First-principles data

In4Al3As4P3 in R3m, rhombohedral, 6 GPa
functional: DFT (LDA)
computed smallest direct gap: 0.603 eV

Hf2S3Se, sheet
functional: HSEsol
computed smallest direct gap: 1.714 eV

K2PbSnGeS4 in Cm
functional: DFT-HSE06
computed smallest direct gap: 1.549 eV
median energy of the optical transitions: 4.673 eV

Ba2Sr2Sb2O in I4/mmm, tetragonal
functional: DFT-HSE06
computed smallest direct gap: 1.119 eV

CS2 in P4_2/mnm, tetragonal, +0.75% isotropic strain within the (001) plane
functional: r²SCAN+rVV10
computed smallest direct gap: 3.146 eV

CH5NO2 in Pc, monoclinic
functional: HSE06+D3
computed smallest direct gap: 6.755 eV

OsO2F4 in P6_1, hexagonal, +1% isotropic strain within the (0001) plane
functional: HSE06+D3(BJ)
computed smallest direct gap: 3.862 eV

KLaTi2O6 in Amm2, orthorhombic
functional: DFT-PBEsol
computed smallest direct gap: 2.028 eV

CdBi2S4 in R-3m, rhombohedral, uniaxially strained by +1.5% along [1-100]
functional: HSE06+D3
computed smallest direct gap: 1.651 eV
energy relative to the unstrained cell: 1.186 meV/atom
uniaxial stress, positive in tension: 1.129 GPa

Pb5HgS4Se2 in P-6m2
functional: M06-SX
computed smallest direct gap: 1.935 eV

Bi3SbS3 in P21/m
functional: DFT-HSE06
computed smallest direct gap: 1.079 eV

ordered Sc0.5In0.5N in P3m1, trigonal, -3.6% [0001] uniaxial strain, lateral dimensions fixed
functional: DFT-HSE06
computed smallest direct gap: 1.888 eV